Calculated properties

ordered GeS0.5Se1.5 in Cm, no. 8, substitutional tellurium impurity at the selenium site (site 3 of 3), 16.7% Te-doped
functional: DD-RSH-CAM+SOC
computed widest gap in the density of states around E_F: 2.228 eV
computed occupied-unoccupied gap: 2.228 eV

ordered In0.25Al0.75P0.75As0.25 in Pm, no. 6
functional: DFT (PBEsol)
CBM effective mass: 0.39 m_e

WMo2SnS8 in P-6m2, no. 187
functional: rVV10
average DOS within approximately ±0.4 eV of the Fermi level: 0.084 states/eV per atom

Sr3AuIn3Ge2 in P-62m, no. 189
functional: DFT (PBEsol)
incompressibility: 52 GPa

Hf6MoAl in I4/mmm, no. 139, (100) face, d_slab = 4.5 Å
functional: DFT (PBEsol)
WF: 4.12 eV

TiHfTaSe6 in Cm, no. 8, 2D slab, 2 layers thick
functional: r²SCAN+D3(BJ)
mean nearest-neighbor separation: 2.581 Å
vertical height h between the lowest and highest atoms: 9.375 Å
average spacing between neighboring layers: 6.183 Å

TaNbCN in P3m1, (11-20) surface, 7.4 Å film
functional: DFT (PBEsol)
WF: 4.26 eV

Mg3Cd4Se2Te5 in P1
functional: HSE06 hybrid DFT
computed widest gap in the density of states around E_F: 2.025 eV
computed occupied-unoccupied gap: 2.025 eV